Calculated properties

BaPbZr<sub>2</sub>O<sub>6</sub> in P4/mmm, no. 123, -1% biaxial strain in the (001) plane by DFT-PBE → a-axis lattice constant 4.168 Å, lattice parameter c 8.464 Å, crystal density 7.037 g/cm^3, average nearest-neighbor distance ⟨d<sub>NN</sub>⟩ 2.263 Å, shortest Pb nearest-neighbour distance 2.947 Å, maximum distance from Pb to its first-shell neighbors 2.963 Å
Pt<sub>7</sub>PdGeSi<sub>7</sub> in Pm, no. 6, +1.5% uniaxial strain along [001] by rSCAN → density of states within about 0.4 eV of the Fermi energy 0.266 states/eV per atom
Y<sub>2</sub>Sc<sub>2</sub>InN<sub>5</sub> in R3m, no. 160 by DFT-PBEsol → harmonic average of the effective mass of holes over crystal directions 0.414 m0
Cd<sub>2</sub>TiMnO<sub>6</sub> in P4/mmm, no. 123 by DFT-PBE → enthalpy of formation -1.67 eV per atom